First-principles data

Compound; Symmetry; System; Method; Remark; Change in relaxed work of separation per Cu atom (bulk-to-surface segregation energy, negative if embrittling) [eV]; Relative change in relaxed work of separation with respect to the pure crystal [%]
Ru; #194; decohesion at a (0001) layer of copper atoms substituting for ruthenium, Γ_Cu = 5.26 nm⁻² (1 per 3 primitive 2D cells), cell charge q = 0, cleaved between atomic planes spaced by 2.13 Å; RPBE on rescaled r²SCAN geometries; the same calculation in r2SCAN missed its lab check; -0.87; -14.8